Simulation summary

Q: What does PBEsol give for Al substituting for Ti in TiSiC2 [P3m1] (1 in 9)?
A: The lattice constant a is 3.208 Å, the lattice constant c is 5.164 Å, the mean distance from the doped site to its 4 nearest neighbours is 1.994 Å and the change in volume per atom is 0.078 %.

Q: What does LDA give for a neutral V_As center (next to 4 Ga) in InGa2Al2As5 [Cm, no. 8] (30-atom cell, chemical potentials of the pure elements) (remark: doubtful: it includes the strain energy of another functional's geometry)?
A: The defect formation energy is 3.4 eV.

Task: estimate the PBE result for InAuNiSn [P3m1, no. 156].
Answer: energy of formation -0.2 eV/atom

Q: What does PBE give for a neutral V_Ru center (next to 8 Al, 1 Pt and 5 Ru) in Ru2Pt2NiAl5 [P4mm, no. 99] (40 atoms per supercell)?
A: The density of states within about 0.4 eV of the Fermi level is 0.384 states/eV per atom.

Q: What does PBE+D3(BJ) give for a Bi_Se center (next to 3 Nb) in WNbS2Se2 [P3m1, no. 156] (doped with 12.5% bismuth)?
A: The density of states within about 0.4 eV of the Fermi level is 0.299 states/eV per atom.

Task: estimate the EAM (force field) result for the (110) face of L10 PtPd [P4/mmm, no. 123] (13.6 Å thick film).
Answer: surface energy 2.0 J/m2

Task: estimate the PET-OMat-S (machine-learned potential) result for a Zr_Sc center in ScNb3Re2 [Cm, no. 8] (1 out of 6).
Answer: substitution energy -0.2 eV

Task: estimate the PBE result for TaTiP2 [P4/mmm, no. 123].
Answer: density of states within about 0.4 eV of the Fermi level 0.605 states/eV per atom

Q: What does PBE+D3(BJ) give for a sheet of TaMoS4 [Pm, no. 6] (layer count 2)?
A: The cleavage energy is 0.6 J/m2.

Task: estimate the PBEsol result for the (11-20) surface of PbCdSe2 [R-3m] (8.3 Å film).
Answer: electron affinity 3.9 eV

Task: estimate the r2SCAN result for Hg substituting for Al (site 4 of 5) in In3Al5P8 [Cm] (1 in 10) (remark: doubtful).
Answer: net spin moment of the cell 0.333 μB and largest spin moment on one atom 0.090 μB

Task: estimate the MACE-MPA-0 (machine-learned potential) result for a Cd_Bi center in mullite-type Bi2Al4O9 (1 out of 4).
Answer: substitution energy 1.9 eV

Task: estimate the PBE result for the (010) face of anticotunnite sodium sulphide (10.8 Å thick film).
Answer: surface energy 0.4 J/m2

Task: estimate the r2SCAN result for the (001) face of ZrO2 (zirconium dioxide) [Pnma, no. 62] (19.4 Å thick film).
Answer: ionization energy 6.4 eV

Q: What does PBEsol+D3(BJ) give for La8O4Se7S [P1] (remark: doubtful: it includes the strain energy of another functional's geometry)?
A: The energy of mixing from La2OSe2 and La2OS2 in the P21/c structure is -0.745 meV/atom.

Task: estimate the r2SCAN result for a neutral Y-on-Sn antisite in AuCu3-type YSn3 [Pm-3m] (32-atom cell).
Answer: density of states within about 0.4 eV of the Fermi level 0.509 states/eV per atom